DFT results

PBEsol predicts that a CuNi3Fe2(110) slab (P4/mmm, No. 123) (10.5 Å thick) has a density of states within about 0.2 eV of the Fermi level of 0.866 states/eV per atom, a spin polarisation near the Fermi level of -62.30 % and a largest spin moment on one atom of 2.969 μB. BLYP gives a Ni8Ir2Fe(100) slab (C2/m, No. 12) (12.3 Å thick) a density of states within about 0.2 eV of the Fermi level of 1.259 states/eV per atom, a spin polarisation near the Fermi level of -36.05 % and a largest spin moment on one atom of 2.797 μB. r²SCAN gives the (110) surface of La2RuPd (Fm-3m) (7.5 Å film) a density of states within about 0.2 eV of the Fermi level of 0.766 states/eV per atom. PBEsol predicts that a PtSbSe(11-20) slab (P3m1, No. 156) (7.8 Å thick) has a density of states within about 0.2 eV of the Fermi level of 0.326 states/eV per atom. PBEsol predicts that NiAs-type TiSe (P6_3/mmc, No. 194) has a density of states within about 0.2 eV of the Fermi level of 0.578 states/eV per atom and a mean Fermi velocity of 2.679 10⁵ m/s. SCAN+rVV10 predicts that Ag2Pt7 (P-31m, No. 162) has a density of states within about 0.2 eV of the Fermi level of 1.027 states/eV per atom. r2SCAN+SOC predicts that Mg2RuSn (P63/mmc) has a density of states within about 0.2 eV of the Fermi level of 0.564 states/eV per atom. vdW-DF-cx predicts that an IrK2Cl2Br4(001) slab (C2/m, No. 12) (11.7 Å thick) has a density of states within about 0.2 eV of the Fermi level of 0.956 states/eV per atom and a largest spin moment on one atom of 0.001 μB. WC predicts that a MgB(11-20) slab (R-3m, No. 166) (4.7 Å thick) (remark: doubtful) has a density of states within about 0.2 eV of the Fermi level of 0.446 states/eV per atom. rev-vdW-DF2 gives AlV5 (Cmmm, No. 65) a density of states within about 0.2 eV of the Fermi level of 1.021 states/eV per atom. N12 predicts that a MnMoV2(110) slab (F-43m, No. 216) (10.4 Å thick) has a density of states within about 0.2 eV of the Fermi level of 1.063 states/eV per atom. AM05 gives Ga4Rh5Fe (P4/mmm, No. 123) a density of states within about 0.2 eV of the Fermi level of 0.494 states/eV per atom, a spin polarisation near the Fermi level of -46.81 % and a largest spin moment on one atom of 3.176 μB. WC predicts that a Zn4Pt2La(001) slab (P4_2/mnm, No. 136) (10.5 Å thick) (remark: doubtful) has a density of states within about 0.2 eV of the Fermi level of 0.500 states/eV per atom. PBEsol gives a slab model of the (10-10) surface of Ni2ZrSi (ca. 10 Å thick, in the ordered crystal's own setting, outermost Ni sites occupied by Pd) a density of states within about 0.2 eV of the Fermi level of 0.732 states/eV per atom. r²SCAN predicts that the (110) surface of ScAuCuGa (F-43m) (11.2 Å film) has a density of states within about 0.2 eV of the Fermi level of 0.436 states/eV per atom. PBEsol predicts that a GaMg2(0001) slab (P6_3/mmc, No. 194) (21.6 Å thick) has a density of states within about 0.2 eV of the Fermi level of 0.379 states/eV per atom.